Relaxed structures from a DFT study of Rh on Ir's site at the 1/2⟨110⟩ 60° dislocation in Ir (Fm-3m)

They can include metastable forms and reference structures, such as a clean host or a free molecule. Learned potentials proposed many of the starting structures, and made any amorphous part.

The defect in the dipole's cell (Ir629Rh), relaxed in PBEsol with the first 417 atoms held:
630
Lattice="41.2196 0 -0.6772 1.2199 26.5685 0.7014 0 0 8.1259" pbc="T T T"
Ir 34.02 0.874 -0.262
Ir 29.19 1.041 -0.292
Ir 24.336 1.26 -0.314
Ir 38.848 0.854 -0.192
Ir 35.643 3.057 -0.193
Ir 30.854 3.17 -0.224
Ir 26.027 3.374 -0.24
Ir 32.51 5.323 -0.163
Ir 27.737 5.492 -0.171
Ir 22.82 5.698 -0.175
Ir 40.429 3.069 -0.131
Ir 37.247 5.254 -0.142
Ir 24.94 7.872 -0.109
Ir 20.484 8.04 -0.073
Ir 26.536 10.019 -0.053
Ir 16.011 7.983 0.024
Ir 21.998 10.23 -0.01
Ir 23.564 12.403 0.025
Ir 17.475 10.246 0.074
Ir 19.005 12.484 0.07
Ir 15.953 14.682 0.139
Ir 20.551 14.695 0.09
Ir 22.118 16.889 0.12
Ir 12.946 10.178 0.213
Ir 14.444 12.432 0.158
Ir 11.351 14.57 0.23
Ir 23.715 19.074 0.159
Ir 25.382 21.24 0.206
Ir 11.497 7.925 0.259
Ir 9.859 12.287 0.304
Ir 27.056 23.379 0.269
Ir 28.732 25.497 0.338
Ir 23.893 25.694 0.313
Ir 8.376 9.992 0.387
Ir 5.27 12.09 0.448
Ir 6.76 14.384 0.36
Ir 2.274 7.549 0.544
Ir 6.922 7.704 0.468
Ir 3.773 9.811 0.503
Ir 2.463 0.949 0.604
Ir 3.997 3.19 0.607
Ir 0.762 5.301 0.563
Ir 5.506 5.436 0.586
Ir 7.292 1.122 0.678
Ir 8.803 3.365 0.669
Ir 10.305 5.602 0.677
Ir 12.145 1.304 0.775
Ir 17.028 1.386 0.948
Ir 13.699 3.519 0.879
Ir 21.9 1.357 1.022
Ir 18.641 3.585 1.041
Ir 36.431 0.846 1.119
Ir 31.609 0.943 1.074
Ir 26.766 1.15 1.052
Ir 33.252 3.097 1.143
Ir 28.447 3.265 1.122
Ir 23.597 3.489 1.104
Ir 15.245 5.711 1.092
Ir 38.034 3.048 1.187
Ir 34.88 5.274 1.2
Ir 39.614 5.263 1.228
Ir 30.131 5.398 1.186
Ir 25.317 5.599 1.183
Ir 20.22 5.746 1.175
Ir 27.206 7.746 1.238
Ir 18.258 8.008 1.315
Ir 22.705 7.995 1.259
Ir 24.265 10.141 1.319
Ir 2.131 25.277 1.271
Ir 19.733 10.259 1.379
Ir 21.284 12.469 1.398
Ir 22.851 14.649 1.43
Ir 5.482 23.209 1.39
Ir 6.988 25.452 1.382
Ir 13.752 7.978 1.495
Ir 15.216 10.219 1.49
Ir 16.726 12.467 1.462
Ir 13.652 14.636 1.533
Ir 18.251 14.704 1.465
Ir 24.428 16.827 1.468
Ir 15.171 16.891 1.512
Ir 19.802 16.921 1.481
Ir 12.038 19.034 1.535
Ir 16.707 19.131 1.51
Ir 21.382 19.122 1.511
Ir 8.789 21.141 1.481
Ir 13.537 21.285 1.504
Ir 18.272 21.353 1.531
Ir 10.291 23.387 1.456
Ir 15.081 23.522 1.514
Ir 11.82 25.629 1.454
Ir 12.154 12.372 1.579
Ir 9.054 14.484 1.645
Ir 10.546 16.768 1.584
Ir 7.398 18.868 1.626
Ir 23.007 21.306 1.554
Ir 24.653 23.467 1.613
Ir 19.867 23.557 1.579
Ir 16.652 25.742 1.564
Ir 21.483 25.749 1.647
Ir 9.222 7.81 1.74
Ir 10.664 10.097 1.656
Ir 7.565 12.187 1.735
Ir 5.95 16.577 1.71
Ir 26.309 25.604 1.682
Ir 6.079 9.893 1.807
Ir 0.049 0.886 1.904
Ir 1.602 3.119 1.934
Ir 3.131 5.362 1.928
Ir 4.603 7.618 1.871
Ir 4.875 1.031 1.997
Ir 6.399 3.274 1.99
Ir 7.892 5.521 1.958
Ir 9.719 1.218 2.072
Ir 11.224 3.461 2.081
Ir 14.583 1.353 2.225
Ir 19.468 1.397 2.347
Ir 16.165 3.555 2.34
Ir 12.782 5.647 2.277
Ir 34.02 0.874 2.447
Ir 29.19 1.041 2.416
Ir 24.336 1.26 2.395
Ir 21.138 3.581 2.435
Ir 38.848 0.854 2.517
Ir 35.643 3.057 2.515
Ir 30.854 3.17 2.485
Ir 26.027 3.374 2.469
Ir 32.51 5.323 2.546
Ir 27.737 5.492 2.538
Ir 17.706 5.741 2.507
Ir 22.82 5.698 2.534
Ir 40.429 3.069 2.577
Ir 37.247 5.254 2.567
Ir 24.94 7.872 2.6
Ir 20.484 8.04 2.636
Ir 16.011 7.983 2.732
Ir 26.536 10.019 2.656
Ir 21.998 10.23 2.698
Ir 23.564 12.403 2.733
Ir 4.559 25.355 2.693
Ir 17.475 10.246 2.783
Ir 19.005 12.484 2.778
Ir 15.953 14.682 2.848
Ir 20.551 14.695 2.799
Ir 17.486 16.921 2.847
Ir 22.118 16.889 2.828
Ir 6.395 21.055 2.807
Ir 11.166 21.22 2.848
Ir 7.888 23.301 2.78
Ir 12.688 23.464 2.837
Ir 9.407 25.544 2.772
Ir 12.946 10.178 2.922
Ir 14.444 12.432 2.867
Ir 11.351 14.57 2.938
Ir 12.857 16.839 2.896
Ir 9.711 18.96 2.923
Ir 14.371 19.093 2.871
Ir 19.045 19.142 2.863
Ir 23.715 19.074 2.867
Ir 25.382 21.24 2.915
Ir 15.905 21.333 2.87
Ir 20.639 21.343 2.898
Ir 17.475 23.554 2.904
Ir 14.233 25.7 2.857
Ir 11.497 7.925 2.968
Ir 9.859 12.287 3.013
Ir 8.244 16.68 2.993
Ir 27.056 23.379 2.977
Ir 22.258 23.529 2.953
Ir 28.732 25.497 3.046
Ir 23.893 25.694 3.022
Ir 19.07 25.762 2.969
Ir 8.376 9.992 3.096
Ir 6.76 14.384 3.069
Ir 6.922 7.704 3.177
Ir 3.773 9.811 3.212
Ir 5.27 12.09 3.156
Ir 2.463 0.949 3.312
Ir 3.997 3.19 3.316
Ir 0.762 5.301 3.272
Ir 5.506 5.436 3.295
Ir 2.274 7.549 3.253
Ir 7.292 1.122 3.386
Ir 8.803 3.365 3.377
Ir 10.305 5.602 3.386
Ir 12.145 1.304 3.484
Ir 13.699 3.519 3.587
Ir 17.028 1.386 3.657
Ir 21.9 1.357 3.731
Ir 18.641 3.585 3.749
Ir 36.431 0.846 3.828
Ir 31.609 0.943 3.783
Ir 26.766 1.15 3.761
Ir 28.447 3.265 3.831
Ir 23.597 3.489 3.813
Ir 15.245 5.711 3.801
Ir 38.034 3.048 3.895
Ir 33.252 3.097 3.852
Ir 34.88 5.274 3.908
Ir 39.614 5.263 3.937
Ir 30.131 5.398 3.894
Ir 25.317 5.599 3.892
Ir 20.22 5.746 3.883
Ir 27.206 7.746 3.947
Ir 18.258 8.008 4.023
Ir 22.705 7.995 3.968
Ir 24.265 10.141 4.028
Ir 2.131 25.277 3.98
Ir 19.733 10.259 4.088
Ir 21.284 12.469 4.106
Ir 22.851 14.649 4.139
Ir 5.482 23.209 4.098
Ir 6.988 25.452 4.091
Ir 13.752 7.978 4.203
Ir 15.216 10.219 4.199
Ir 16.726 12.467 4.17
Ir 13.652 14.636 4.241
Ir 18.251 14.704 4.174
Ir 24.428 16.827 4.177
Ir 15.171 16.891 4.221
Ir 19.802 16.921 4.19
Ir 12.038 19.034 4.244
Ir 16.707 19.132 4.218
Ir 21.382 19.122 4.219
Ir 8.789 21.141 4.19
Ir 13.537 21.285 4.213
Ir 18.272 21.353 4.239
Ir 10.291 23.387 4.164
Ir 15.081 23.522 4.222
Ir 11.82 25.629 4.163
Ir 12.154 12.372 4.288
Ir 10.546 16.768 4.292
Ir 7.398 18.868 4.335
Ir 23.007 21.306 4.263
Ir 24.653 23.467 4.322
Ir 19.867 23.557 4.287
Ir 16.652 25.742 4.273
Ir 9.222 7.81 4.449
Ir 10.664 10.097 4.365
Ir 7.565 12.187 4.444
Ir 9.054 14.484 4.353
Ir 5.95 16.577 4.419
Ir 26.309 25.604 4.39
Ir 21.483 25.749 4.355
Ir 6.079 9.893 4.516
Ir 0.049 0.886 4.613
Ir 1.602 3.119 4.642
Ir 3.131 5.362 4.637
Ir 4.603 7.618 4.579
Ir 4.875 1.031 4.705
Ir 6.399 3.274 4.699
Ir 7.892 5.521 4.667
Ir 9.719 1.218 4.78
Ir 11.224 3.461 4.79
Ir 14.583 1.353 4.933
Ir 16.165 3.555 5.048
Ir 12.782 5.647 4.985
Ir 29.19 1.041 5.125
Ir 24.336 1.26 5.103
Ir 19.468 1.397 5.056
Ir 21.138 3.581 5.144
Ir 34.02 0.874 5.156
Ir 38.848 0.854 5.226
Ir 35.643 3.057 5.224
Ir 30.854 3.17 5.194
Ir 26.027 3.374 5.178
Ir 27.737 5.492 5.246
Ir 17.706 5.741 5.216
Ir 22.82 5.698 5.243
Ir 40.429 3.069 5.286
Ir 32.51 5.323 5.254
Ir 37.247 5.254 5.275
Ir 24.94 7.872 5.308
Ir 20.484 8.04 5.344
Ir 16.011 7.983 5.441
Ir 26.536 10.019 5.365
Ir 21.998 10.23 5.407
Ir 23.564 12.403 5.442
Ir 4.559 25.355 5.402
Ir 17.475 10.246 5.492
Ir 19.005 12.484 5.487
Ir 20.551 14.695 5.508
Ir 22.118 16.889 5.537
Ir 6.395 21.055 5.516
Ir 7.888 23.301 5.489
Ir 12.688 23.464 5.546
Ir 9.407 25.544 5.481
Ir 12.946 10.178 5.63
Ir 14.444 12.432 5.576
Ir 11.351 14.57 5.647
Ir 15.953 14.682 5.556
Ir 12.857 16.839 5.605
Ir 17.486 16.921 5.556
Ir 9.711 18.96 5.631
Ir 14.371 19.093 5.58
Ir 19.045 19.142 5.572
Ir 23.715 19.074 5.576
Ir 11.166 21.22 5.557
Ir 25.382 21.24 5.623
Ir 15.905 21.333 5.579
Ir 20.639 21.343 5.607
Ir 17.475 23.554 5.613
Ir 14.233 25.7 5.565
Ir 11.497 7.925 5.676
Ir 9.859 12.287 5.722
Ir 8.244 16.68 5.702
Ir 27.056 23.379 5.686
Ir 22.258 23.529 5.662
Ir 23.893 25.694 5.73
Ir 19.07 25.762 5.678
Ir 8.376 9.992 5.804
Ir 6.76 14.384 5.778
Ir 28.732 25.497 5.755
Ir 6.922 7.704 5.885
Ir 3.773 9.811 5.921
Ir 5.27 12.09 5.865
Ir 2.463 0.949 6.021
Ir 3.997 3.19 6.024
Ir 0.762 5.301 5.981
Ir 5.506 5.436 6.003
Ir 2.274 7.549 5.961
Ir 7.292 1.122 6.095
Ir 8.803 3.365 6.086
Ir 10.305 5.602 6.094
Ir 12.145 1.304 6.192
Ir 13.699 3.519 6.296
Ir 17.028 1.386 6.366
Ir 21.9 1.357 6.439
Ir 36.431 0.846 6.537
Ir 31.609 0.943 6.492
Ir 26.766 1.15 6.47
Ir 28.447 3.265 6.539
Ir 23.597 3.489 6.521
Ir 18.641 3.585 6.458
Ir 15.245 5.711 6.509
Ir 38.034 3.048 6.604
Ir 33.252 3.097 6.561
Ir 34.88 5.274 6.617
Ir 39.614 5.263 6.645
Ir 30.131 5.398 6.603
Ir 25.317 5.599 6.6
Ir 20.22 5.746 6.592
Ir 27.206 7.746 6.655
Ir 18.258 8.008 6.732
Ir 22.705 7.995 6.677
Ir 24.265 10.141 6.737
Ir 2.131 25.277 6.689
Ir 19.733 10.259 6.796
Ir 21.284 12.469 6.815
Ir 22.851 14.649 6.848
Ir 5.482 23.209 6.807
Ir 6.988 25.452 6.799
Ir 13.752 7.978 6.912
Ir 15.216 10.219 6.908
Ir 16.726 12.467 6.879
Ir 18.251 14.704 6.882
Ir 24.428 16.827 6.886
Ir 15.171 16.891 6.929
Ir 19.802 16.921 6.899
Ir 16.707 19.132 6.927
Ir 21.382 19.122 6.928
Ir 8.789 21.141 6.899
Ir 13.537 21.285 6.922
Ir 18.272 21.353 6.948
Ir 10.291 23.387 6.873
Ir 15.081 23.522 6.931
Ir 11.82 25.629 6.871
Ir 12.154 12.372 6.997
Ir 13.652 14.636 6.95
Ir 10.546 16.768 7.001
Ir 7.398 18.868 7.043
Ir 12.038 19.034 6.952
Ir 23.007 21.306 6.971
Ir 24.653 23.467 7.03
Ir 19.867 23.557 6.996
Ir 16.652 25.742 6.982
Ir 10.664 10.097 7.074
Ir 9.054 14.484 7.062
Ir 5.95 16.577 7.128
Ir 26.309 25.604 7.099
Ir 21.483 25.749 7.064
Ir 9.222 7.81 7.158
Ir 6.079 9.893 7.224
Ir 7.565 12.187 7.153
Ir 0.049 0.886 7.322
Ir 3.131 5.362 7.346
Ir 4.603 7.618 7.288
Ir 4.875 1.031 7.414
Ir 1.602 3.119 7.351
Ir 6.399 3.274 7.407
Ir 7.892 5.521 7.376
Ir 9.719 1.218 7.489
Ir 11.224 3.461 7.498
Ir 14.583 1.353 7.642
Ir 12.782 5.647 7.694
Ir 19.468 1.397 7.765
Ir 16.165 3.555 7.757
Ir 21.138 3.581 7.852
Ir 17.706 5.741 7.925
Ir 4.559 25.355 8.11
Ir 6.395 21.055 8.225
Ir 7.888 23.301 8.198
Ir 9.407 25.544 8.19
Ir 12.857 16.839 8.313
Ir 17.486 16.921 8.265
Ir 9.711 18.96 8.34
Ir 14.371 19.093 8.289
Ir 19.045 19.142 8.28
Ir 11.166 21.22 8.266
Ir 15.905 21.333 8.287
Ir 20.639 21.343 8.316
Ir 12.688 23.464 8.254
Ir 17.475 23.554 8.321
Ir 14.233 25.7 8.274
Ir 8.244 16.68 8.411
Ir 22.258 23.529 8.371
Ir 19.07 25.762 8.387
Ir 34.148 7.5 -0.118
Ir 38.822 7.468 -0.115
Ir 29.501 7.64 -0.12
Ir 35.734 9.694 -0.085
Ir 40.366 9.702 -0.111
Ir 31.114 9.811 -0.073
Ir 37.291 11.902 -0.064
Ir 38.82 14.135 -0.053
Ir 40.338 16.378 -0.074
Ir 41.804 18.626 -0.057
Ir 32.694 11.986 -0.032
Ir 28.118 12.183 -0.007
Ir 34.267 14.155 0.003
Ir 29.711 14.351 0.037
Rh 35.822 16.35 0.029
Ir 25.146 14.571 0.064
Ir 31.291 16.51 0.082
Ir 26.728 16.741 0.108
Ir 32.869 18.647 0.14
Ir 37.303 18.585 0.092
Ir 28.343 18.902 0.157
Ir 35.22 20.872 0.217
Ir 30.176 21.049 0.211
Ir 40.237 20.882 0.269
Ir 36.831 23.016 0.337
Ir 31.897 23.159 0.285
Ir 3.663 16.477 0.445
Ir 38.462 25.213 0.426
Ir 33.594 25.282 0.364
Ir 2.171 14.211 0.516
Ir 41.779 23.073 0.463
Ir 0.67 11.952 0.553
Ir 36.484 7.469 1.238
Ir 41.159 7.496 1.235
Ir 31.818 7.558 1.234
Ir 33.42 9.737 1.276
Ir 38.051 9.682 1.26
Ir 28.818 9.905 1.289
Ir 34.992 11.924 1.308
Ir 39.59 11.913 1.265
Ir 30.401 12.073 1.334
Ir 36.545 14.122 1.333
Ir 41.103 14.159 1.254
Ir 38.079 16.354 1.335
Ir 3.972 20.985 1.345
Ir 25.841 12.3 1.363
Ir 31.988 14.24 1.375
Ir 27.432 14.467 1.406
Ir 33.56 16.404 1.414
Ir 39.547 18.619 1.396
Ir 29.016 16.633 1.452
Ir 35.09 18.574 1.478
Ir 30.622 18.786 1.506
Ir 26.037 19.001 1.513
Ir 32.636 20.939 1.566
Ir 37.768 20.858 1.586
Ir 27.769 21.152 1.564
Ir 29.471 23.274 1.631
Ir 39.316 23.04 1.738
Ir 34.34 23.052 1.657
Ir 36.027 25.218 1.744
Ir 31.159 25.387 1.703
Ir 4.465 14.287 1.794
Ir 40.907 25.241 1.844
Ir 1.461 9.747 1.895
Ir 2.971 12.011 1.86
Ir 1.385 16.41 1.887
Ir 2.838 18.653 1.851
Ir 1.476 20.936 2.42
Ir 34.148 7.5 2.59
Ir 38.822 7.467 2.593
Ir 29.502 7.641 2.589
Ir 35.734 9.693 2.623
Ir 40.366 9.702 2.598
Ir 31.114 9.81 2.636
Ir 37.291 11.903 2.643
Ir 40.337 16.377 2.631
Ir 32.693 11.984 2.677
Ir 28.119 12.183 2.702
Ir 38.823 14.133 2.654
Ir 34.268 14.159 2.708
Ir 29.711 14.351 2.745
Ir 35.822 16.352 2.741
Ir 41.804 18.626 2.651
Ir 3.046 23.114 2.666
Ir 25.146 14.571 2.773
Ir 31.292 16.51 2.788
Ir 26.728 16.741 2.816
Ir 37.31 18.574 2.796
Ir 32.866 18.651 2.849
Ir 28.343 18.903 2.866
Ir 35.213 20.873 2.925
Ir 30.176 21.048 2.919
Ir 40.237 20.882 2.978
Ir 36.829 23.013 3.046
Ir 31.897 23.16 2.994
Ir 5.105 18.754 3.079
Ir 38.461 25.213 3.134
Ir 33.594 25.282 3.072
Ir 2.171 14.211 3.225
Ir 3.664 16.476 3.153
Ir 41.779 23.073 3.172
Ir 0.67 11.952 3.262
Ir 36.484 7.47 3.947
Ir 41.159 7.497 3.943
Ir 31.818 7.558 3.943
Ir 33.42 9.738 3.985
Ir 38.05 9.685 3.968
Ir 28.818 9.905 3.998
Ir 34.992 11.925 4.017
Ir 39.59 11.914 3.974
Ir 30.401 12.074 4.043
Ir 36.546 14.123 4.042
Ir 41.103 14.16 3.963
Ir 38.084 16.352 4.046
Ir 25.841 12.3 4.071
Ir 31.988 14.239 4.084
Ir 27.432 14.467 4.114
Ir 33.557 16.405 4.123
Ir 39.547 18.619 4.106
Ir 3.973 20.984 4.054
Ir 29.019 16.632 4.16
Ir 35.09 18.573 4.185
Ir 30.622 18.785 4.215
Ir 26.038 19 4.222
Ir 32.635 20.94 4.275
Ir 37.768 20.855 4.293
Ir 27.77 21.152 4.273
Ir 29.471 23.274 4.339
Ir 39.315 23.039 4.447
Ir 34.341 23.052 4.366
Ir 31.159 25.387 4.411
Ir 4.465 14.287 4.503
Ir 36.027 25.218 4.452
Ir 1.461 9.747 4.604
Ir 2.971 12.011 4.569
Ir 1.381 16.41 4.595
Ir 2.838 18.652 4.559
Ir 40.907 25.24 4.553
Ir 1.477 20.936 5.129
Ir 34.148 7.5 5.299
Ir 38.822 7.468 5.302
Ir 29.502 7.641 5.298
Ir 35.734 9.693 5.332
Ir 40.366 9.702 5.306
Ir 31.114 9.81 5.344
Ir 40.338 16.377 5.345
Ir 37.291 11.902 5.354
Ir 32.693 11.984 5.385
Ir 28.119 12.183 5.411
Ir 38.823 14.132 5.364
Ir 34.267 14.159 5.423
Ir 35.824 16.349 5.441
Ir 41.804 18.626 5.361
Ir 3.046 23.114 5.375
Ir 29.711 14.352 5.454
Ir 25.146 14.571 5.481
Ir 31.293 16.511 5.502
Ir 26.728 16.741 5.525
Ir 37.309 18.575 5.512
Ir 32.867 18.651 5.558
Ir 28.343 18.903 5.575
Ir 35.21 20.871 5.638
Ir 30.176 21.048 5.628
Ir 40.238 20.881 5.687
Ir 31.897 23.16 5.702
Ir 5.105 18.755 5.787
Ir 36.828 23.012 5.754
Ir 38.461 25.213 5.843
Ir 33.594 25.282 5.782
Ir 2.171 14.211 5.933
Ir 3.664 16.476 5.862
Ir 41.779 23.073 5.881
Ir 0.67 11.952 5.97
Ir 36.484 7.469 6.656
Ir 41.159 7.496 6.652
Ir 31.818 7.558 6.652
Ir 33.42 9.737 6.693
Ir 38.051 9.682 6.676
Ir 28.818 9.905 6.707
Ir 34.992 11.924 6.726
Ir 39.59 11.913 6.683
Ir 36.546 14.119 6.749
Ir 41.103 14.159 6.672
Ir 30.401 12.073 6.752
Ir 25.841 12.3 6.78
Ir 31.988 14.24 6.792
Ir 27.432 14.467 6.823
Ir 33.561 16.403 6.833
Ir 38.081 16.352 6.755
Ir 39.546 18.618 6.815
Ir 3.973 20.985 6.763
Ir 29.016 16.633 6.868
Ir 35.094 18.569 6.894
Ir 30.622 18.786 6.924
Ir 26.037 19.001 6.931
Ir 32.635 20.939 6.984
Ir 37.77 20.858 7.001
Ir 27.769 21.152 6.982
Ir 29.471 23.274 7.048
Ir 34.34 23.052 7.075
Ir 31.159 25.387 7.12
Ir 4.465 14.287 7.211
Ir 39.316 23.04 7.156
Ir 36.026 25.218 7.161
Ir 1.461 9.747 7.312
Ir 2.971 12.011 7.277
Ir 1.385 16.41 7.304
Ir 2.839 18.653 7.268
Ir 40.907 25.241 7.261
Ir 1.477 20.936 7.837
Ir 3.046 23.114 8.084
Ir 5.105 18.755 8.496
